DFT results

GGA-PBE predicts that NbSiC2 [P3m1] ((0001) in-plane biaxial strain of -1.6%) has a (0001) out-of-plane strain of 1.037 %. GGA-PBE gives ScInGaAlO6 [R3] ((0001) in-plane biaxial strain of +3%) a (0001) out-of-plane strain of -2.108 %. PBE+D3(BJ) gives NbMo2ReS8 [P-6m2] (-0.75% biaxial strain in the (0001) plane) a (0001) out-of-plane strain of 0.238 %. GGA-PBEsol predicts that Cs2Tl2I3Cl3 [R3m] (+0.5% biaxial strain in the (0001) plane) has a (0001) out-of-plane strain of -0.635 %. r²SCAN gives ordered Cd0.5Zn0.5O [P3m1] ((0001) in-plane biaxial strain of -1%) a (0001) out-of-plane strain of 0.958 %. GGA-PBEsol gives ordered Mg0.5Cd0.5Te [P3m1] ((0001) in-plane biaxial strain of +0.75%) a (0001) out-of-plane strain of -0.629 %. GGA-PBE predicts that GaAl6As6Sb [R3m] (-0.5% biaxial strain in the (0001) plane) has a (0001) out-of-plane strain of 0.242 %. PBE+D3(BJ) gives TiMoSe2Te2 [P-6m2] ((0001) in-plane biaxial strain of +0.8%) a (0001) out-of-plane strain of -0.384 %.